First-principles data

* Pb7S3SeTe3 in Cm, Bi substituting for Pb (site 4 of 7), 1 in 21: N12 (remark: doubtful: it includes the strain energy of another functional's geometry) ΔE_sub 0.9 eV
* Pt2NiCu3 in C2/m, Pd substituting for Pt, 1 in 12: HSE06 hybrid DFT ΔE_sub 0.3 eV
* Ca2Ni3GaSi4 in P-4m2, point defect Sr_Ca, 1 in 8: DFT (PBEsol) ΔE_sub 0.4 eV
* La2InSi2 in P4/mbm, point defect Ge_Si, 1 in 12: HSE06 hybrid DFT ΔE_sub -0.2 eV
* BaMgGa in P4/nmm, point defect Sn_Ga, 1 in 8: DFT (PBEsol) ΔE_sub -0.8 eV
* TaSn2S4Se2, point defect Te_S (next to 3 Sn) in a sheet, 1 in 12: vdW-DF2 (remark: doubtful: it includes the strain energy of another functional's geometry) ΔE_sub 0.7 eV
* ZrTi6Sb6 in P6/mmm, point defect Mg_Ti, 1 in 12: BEEF-vdW (remark: doubtful: it includes the strain energy of another functional's geometry) ΔE_sub 1.2 eV
* Ba2Ga3Al in Fmmm, point defect K_Ba (next to 4 Al and 8 Ga), 1 in 8: r2SCAN meta-GGA ΔE_sub 1.3 eV
* alpha′-Ag3In, point defect Pd_In, 1 in 8: PBEsol+SOC (remark: doubtful) ΔE_sub -0.1 eV
* Sn6S2SeTe3 in C2/m, point defect Po_Te (site 2 of 2), 1 in 9: HSE06 hybrid DFT (remark: doubtful: it includes the strain energy of another functional's geometry) ΔE_sub 0.3 eV
* Ta2WMoS8 in P3m1, point defect Sb_Ta (site 1 of 2), 1 in 6: optB86b-vdW (remark: doubtful: it includes the strain energy of another functional's geometry) ΔE_sub 4.8 eV
* Ti2Sn2S5Se3 in Cm, P substituting for S (site 3 of 4), 1 in 10: r2SCAN meta-GGA ΔE_sub 2.2 eV
* Li7AuN2 in Cmmm, point defect Si_N, 1 in 12: DFT (PBEsol) ΔE_sub 1.7 eV
* Ga5Al3AsSb7 in Pmm2, point defect Cd_Al (site 2 of 3), 1 in 6: r2SCAN meta-GGA (remark: doubtful) ΔE_sub 0.9 eV
* GaAl7As4Sb4 in R3m, Sn substituting for Sb (site 2 of 4), 1 in 12: HSE06 hybrid DFT (remark: doubtful: it includes the strain energy of another functional's geometry) ΔE_sub 1.1 eV
* L10 VIr, point defect Mo_V, 1 in 16: optB88-vdW (remark: doubtful: it includes the strain energy of another functional's geometry) ΔE_sub 0.5 eV